Computed values

Compound	Space group	Method	4p orbital population per Se atom (occupied states)	Barycentre of the filled part of the Se 4p band referenced to the Fermi energy [eV]
AlLa6Se5	C2/m	r2SCAN+rVV10	4.5	-4.21